Computed values

Experimentally, FePt (L1_0, P4/mmm) has a saturation moment per atom of 1.7 μB (approximate value, magnetometry). Calculations on FePt (R-3m) (spins ferromagnetic) with GGA-PBE yield a net spin moment of 1.58 μB/atom.